Computed values

Within DFT (PBE), neutral Ni on the Pt site (Ni(Pt)) in L12 Pt3Ni (supercell of 32 atoms) is found to have a mean outward shift of the defect site's first shell of neighbours of -0.035 Å and a largest shift of a host atom of 0.045 Å.
A neutral Rh vacancy in Rh2P (Fm-3m) (24-atom cell) was studied in DFT (PBEsol), where its mean outward shift of the defect site's first shell of neighbours equals 0.021 Å and its largest shift of a host atom equals 0.078 Å.
Within DFT (r2SCAN), a neutral N monovacancy (V(N)) (site 5 of 8) in monoclinic Ge1 N4 Si2 (Pm) (supercell of 28 atoms) is found to have a mean outward shift of the defect site's first shell of neighbours of -0.009 Å and a largest shift of a host atom of 0.051 Å.
A neutral Ti monovacancy (V(Ti)) in hexagonal B1 Se1 Ti1 W1 (P-6m2) (supercell of 32 atoms) was studied in DFT (PBEsol), where its mean outward shift of the defect site's first shell of neighbours equals -0.076 Å and its largest shift of a host atom equals 0.108 Å.
Within DFT (PBEsol), a neutral F monovacancy (V(F)) in matlockite-type BaFBr (supercell of 24 atoms) is found to have a mean outward shift of the defect site's first shell of neighbours of 0.038 Å and a largest shift of a host atom of 0.039 Å.
Within DFT (r2SCAN), a neutral Al-on-Ga antisite (site 1 of 2) in Ga4AlSb5 (Cm) (30-atom cell) is found to have a mean outward shift of the defect site's first shell of neighbours of 0.012 Å and a largest shift of a host atom of 0.013 Å.
A neutral S monovacancy (V(S)) in trigonal ordered GaSe0.75S0.25 (P3m1) (supercell of 32 atoms) was studied in r2SCAN+D3(BJ), where its mean outward shift of the defect site's first shell of neighbours equals -0.107 Å and its largest shift of a host atom equals 0.107 Å.
Within DFT (r2SCAN), a neutral Ru monovacancy (V(Ru)) in hexagonal Ba3 Ca1 O9 Ru2 (P6_3/mmc) (supercell of 30 atoms) is found to have a mean outward shift of the defect site's first shell of neighbours of 0.054 Å and a largest shift of a host atom of 0.393 Å.
A neutral Ta monovacancy (V(Ta)) (site 2 of 2) in monoclinic Lu1 O8 Sc1 Ta2 (C2) (supercell of 24 atoms) was studied in DFT (PBE), where its mean outward shift of the defect site's first shell of neighbours equals 0.243 Å and its largest shift of a host atom equals 0.280 Å.
A neutral O monovacancy (V(O)) (site 1 of 2) in alpha-B2O3 (supercell of 45 atoms) was studied in DFT (PBEsol), where its mean outward shift of the defect site's first shell of neighbours equals -0.291 Å and its largest shift of a host atom equals 0.492 Å.
Neutral Ta on the Mo site (Ta(Mo)) in hexagonal Mo1 S4 Ta1 (P-6m2) (supercell of 24 atoms) was studied in PBE+D3(BJ), where its mean outward shift of the defect site's first shell of neighbours equals 0.027 Å and its largest shift of a host atom equals 0.029 Å.
A neutral C monovacancy (v(C)) (next to 3 Ga and 1 V) in rhombohedral C2 Ga1 V1 (R3m) (supercell of 28 atoms) was studied in DFT (PBE), where its mean outward shift of the defect site's first shell of neighbours equals -0.084 Å and its largest shift of a host atom equals 0.093 Å.
A neutral Si monovacancy (V(Si)) (next to 1 Ni and 3 Ru) in trigonal Mo3 Ni2 Ru1 Si3 (P3m1) (supercell of 36 atoms) was studied in DFT (PBE), where its mean outward shift of the defect site's first shell of neighbours equals -0.359 Å and its largest shift of a host atom equals 1.267 Å.
Within DFT (PBEsol), a neutral Y-on-Sc antisite (site 1 of 2) in YSc2InN4 (R3m) (32-atom cell) is found to have a mean outward shift of the defect site's first shell of neighbours of 0.062 Å and a largest shift of a host atom of 0.071 Å.
Within DFT (PBE), neutral Lu on the Y site (Lu(Y)) (site 1 of 2) in trigonal La2 Lu2 O9 Y2 (P3m1) (supercell of 45 atoms) is found to have a mean outward shift of the defect site's first shell of neighbours of -0.050 Å and a largest shift of a host atom of 0.127 Å.
Within DFT (PBEsol), neutral Rh on the Ru site (Rh(Ru)) in rhombohedral Rh1 Ru1 (R-3m) (supercell of 32 atoms) is found to have a mean outward shift of the defect site's first shell of neighbours of 0.007 Å and a largest shift of a host atom of 0.009 Å.
A neutral Ir monovacancy (V(Ir)) in rhombohedral Ir1 Mo1 (R-3m) (supercell of 32 atoms) was studied in DFT (PBEsol), where its mean outward shift of the defect site's first shell of neighbours equals -0.009 Å and its largest shift of a host atom equals 0.033 Å.
A neutral N monovacancy (V(N)) (next to 2 In and 4 Sc) in tetragonal ordered Sc0.5In0.5N (P4/mmm) (supercell of 32 atoms) was studied in DFT (PBE), where its mean outward shift of the defect site's first shell of neighbours equals 0.041 Å and its largest shift of a host atom equals 0.186 Å.
Within DFT (PBE), a neutral Ti monovacancy (V(Ti)) in tetragonal Nb1 Ru2 Ti1 (P4/mmm) (supercell of 32 atoms) is found to have a mean outward shift of the defect site's first shell of neighbours of 0.022 Å and a largest shift of a host atom of 0.089 Å.
Within PBE+D3(BJ), neutral S on the Se site (S(Se)) (next to 3 Mo) in trigonal Mo1 S2 Se2 V1 (P3m1) (supercell of 24 atoms) is found to have a mean outward shift of the defect site's first shell of neighbours of -0.025 Å and a largest shift of a host atom of 0.025 Å.
Within DFT (PBEsol), a neutral O monovacancy (V(O)) (6-fold site) in monoclinic Al2 Li1 Na1 O4 (C2/m) (supercell of 32 atoms) is found to have a mean outward shift of the defect site's first shell of neighbours of 0.014 Å and a largest shift of a host atom of 0.105 Å.
A neutral La monovacancy (V(La)) in hexagonal La1 Pd2 Zn1 (P6_3/mmc) (supercell of 32 atoms) was studied in DFT (PBEsol), where its mean outward shift of the defect site's first shell of neighbours equals -0.072 Å and its largest shift of a host atom equals 0.394 Å.
Within DFT (PBE), a neutral B monovacancy (V(B)) (3-fold site) in rhombohedral B2 C1 Se1 (R3m) (supercell of 28 atoms) is found to have a mean outward shift of the defect site's first shell of neighbours of 0.365 Å and a largest shift of a host atom of 0.367 Å.
Within DFT (PBE), a neutral vanadium monovacancy (v(V)) in tetragonal Fe1 Mn1 V2 (P4/mmm) (supercell of 32 atoms) is found to have a mean outward shift of the defect site's first shell of neighbours of 0.007 Å and a largest shift of a host atom of 0.085 Å.